Compound; System; Method; Remark; C-H bond length within the adsorbate [Å]; C-Si bond length within the adsorbate [Å]; Longest Si-H bond length within the adsorbate [Å]
SiH3CH3 adsorbed on Si-terminated CoSi2(111) precovered with 9.9 Cl per nm²; 1.12 nm² cell; rev-vdW-DF2; "the surface itself rearranges; the layer has a lower arrangement that the search missed; may include a further rebuilding of the surface"; 1.10; 1.88; 1.50